Computed values

We ran DFT (PBEsol) on ZnPd2In (space group Fm-3m) and found that its unit cell dimension a is 6.284 Å, its ρ is 10.52 g/cm3, its average distance from each atom to its closest neighbor is 2.721 Å and its minimum distance from Pd to any other atom is 2.721 Å.

We ran rev-vdW-DF2 on Cu₂NCl (space group P6̄m2) and found that its unit cell dimension a is 3.449 Å, its c is 18.43 Å, its ρ is 4.632 g/cm3 and its average distance from each atom to its closest neighbor is 2.031 Å.